Calculated properties

At the DFT (r2SCAN) level, HgCd4O5 in I4/m shows a density of 9.12 g/cm³, a decomposition energy ΔE$_d$ (compound minus competing phases) of 46 meV atom⁻¹, a cohesive energy of 2.94 eV per atom and a DOS at E$_F$ of 0.07 per eV per atom.